First-principles data

gas-phase reaction Sn(NH2)2 → Sn(NH2) + NH2; r²SCAN-D4//PBE0-D3(BJ) (remark: not checked against measurements); DH_298 (bond dissociation enthalpy) 303.2 kJ mol⁻¹
gas-phase reaction InCpMe2 → InMe2 + Cp; ωB97M(2)//PBE0-D3(BJ) (remark: not checked against measurements); DH_298 (bond dissociation enthalpy) 264.4 kJ mol⁻¹
the gas-phase reaction WF5(NiPr2) → WF5 + NiPr2; r²SCAN-D4//PBE0-D3(BJ) (remark: not checked against measurements); DH_298 (bond dissociation enthalpy) 304.2 kJ mol⁻¹
gas-phase reaction Cr(CO)5(SMe2) → Cr(CO)5 + Me2S; PBE0-D3(BJ) (remark: this method missed its lab check); DH_298 (bond dissociation enthalpy) 143.4 kJ mol⁻¹; ΔS<sub>rxn</sub> at 298 K and 1 bar 169 J/(mol K)
gas-phase reaction GaMe2(SMe) → GaMe2 + SMe; r²SCAN-D4//PBE0-D3(BJ) (remark: not checked against measurements); DH_298 (bond dissociation enthalpy) 337.8 kJ mol⁻¹
gas-phase reaction Be(OMe)2 → Be(OMe) + OMe; ωB97M-V//PBE0-D3(BJ) (remark: not checked against measurements); DH_298 (bond dissociation enthalpy) 510.1 kJ mol⁻¹; G(products) − G(reactants) at 298 K and 1 bar 473 kJ mol⁻¹; G(products) − G(reactants) at 500 K and 1 bar 444 kJ mol⁻¹; G(products) − G(reactants) at 700 K and 1 bar 415 kJ mol⁻¹
the gas-phase reaction GaH3(C2H4) → GaH3 + C2H4; ωB97M-V//PBE0-D3(BJ) (remark: this method missed its lab check; a ligand is only loosely held); DH_298 (bond dissociation enthalpy) 34.5 kJ mol⁻¹; G(products) − G(reactants) at 298 K and 1 bar -1 kJ mol⁻¹; G(products) − G(reactants) at 500 K and 1 bar -25 kJ mol⁻¹; G(products) − G(reactants) at 700 K and 1 bar -48 kJ mol⁻¹
gas-phase reaction Ge(NMe2)3(OiPr) → Ge(NMe2)2(OiPr) + NMe2; r²SCAN-D4//PBE0-D3(BJ) (remark: not checked against measurements); DH_298 (bond dissociation enthalpy) 266.5 kJ mol⁻¹
gas-phase reaction Ti(MeCp)I3 → Ti(MeCp)I2 + I; ωB97M(2)//PBE0-D3(BJ); DH_298 (bond dissociation enthalpy) 241.5 kJ mol⁻¹
gas-phase reaction Ir(tfac)3 → Ir(tfac)2 + tfac, tfac: trifluoroacetylacetonato; PBE0-D3(BJ) (remark: not checked against measurements); DH_298 (bond dissociation enthalpy) 316.3 kJ mol⁻¹; ΔS<sub>rxn</sub> at 298 K and 1 bar 228 J/(mol K)
gas-phase reaction TiH(NMe2)3 → Ti(NMe2)3 + H; ωB97M-V//PBE0-D3(BJ) (remark: not checked against measurements); DH_298 (bond dissociation enthalpy) 278.6 kJ mol⁻¹; G(products) − G(reactants) at 298 K and 1 bar 243 kJ mol⁻¹; G(products) − G(reactants) at 500 K and 1 bar 219 kJ mol⁻¹; G(products) − G(reactants) at 700 K and 1 bar 195 kJ mol⁻¹
the gas-phase reaction TeHCl → TeH + Cl; ωB97M-V//PBE0-D3(BJ) (remark: spin-orbit coupling is treated only roughly); DH_298 (bond dissociation enthalpy) 244.0 kJ mol⁻¹; G(products) − G(reactants) at 298 K and 1 bar 213 kJ mol⁻¹; G(products) − G(reactants) at 500 K and 1 bar 191 kJ mol⁻¹; G(products) − G(reactants) at 700 K and 1 bar 169 kJ mol⁻¹